DFT results

tetragonal Cl2K4S (space group No. 141) by r2SCAN+rVV10 => magnetization M 0.00 μ_B/atom
TiTaN (space group P3m1) by r2SCAN, harmonic => r2SCAN wavenumber of the lowest Γ-point optical phonon (negative when imaginary) 160 cm^-1, frequency of the top phonon branch at Γ at the r2SCAN level, ignoring LO-TO splitting 565 cm^-1, lowest phonon frequency at cell-doubling wave vectors from r2SCAN (negative values denote imaginary modes) 80 cm^-1, wavenumber of the largest imaginary mode at the r²SCAN level (written as negative, 0 if absent) 0 cm^-1, upper limit of the r2SCAN phonon spectrum 590 cm^-1, centre of gravity of the r²SCAN vibrational density of states 325 cm^-1